DFT results

When an ordered monolayer of the thiol C11H22S (R-SH → RS* + ½ H2, R = undec-10-enyl) on unmodified iridium (111) (coverage 3.93 molecules nm⁻², 1 per surface cell) is calculated with BEEF-vdW on rev-vdW-DF2 geometries (remark: not checked against measurements), the Φ<sub>bare</sub> is 5.72 eV.